Calculations on a Ta_Hf center in orthorhombic HfO2 (Pca21, #29) (M_tot = 1 μ_B at q = 0, M_tot = 2 μ_B at q = -1) with HISS (remark: such barriers missed their lab check, and real ones can be far lower) yield a ΔE_b for electron capture, q = 0 (classical, from potential energy curves along the configuration coordinate) of 0.02 eV and a Marcus-theory energy barrier to electron capture, initial charge 0 of 0.01 eV.